According to DFT-r2SCAN, the (10-10) facet of Sc2Ni3Zn intermetallic (space group P63/mmc) (slab thickness = 8.6 Å) has a density of states within about 0.2 eV of the Fermi level of 0.774 states/eV per atom.
According to DFT-HSE06, Ga substituting for Si (site 4 of 7) in GeSi7C7Sn (space group P3m1) (1 in 21) has a substitution energy of -0.97 eV.